Calculated properties

Formula; Symmetry; Method; Result
Ga₂MoTa₃C₂; P3m1; PBEsol; compression modulus 206 GPa
ZrTlLiF₆; P312; PET-OMat-S (machine-learned potential); cell volume per atom 17.9 Å³/atom